DFT results

Task: estimate the DFT-r2SCAN result for Pa2N3F (C2/m).
Answer: dNN(Pa–N) 2.21 Å and dNN(Pa–F) 2.46 Å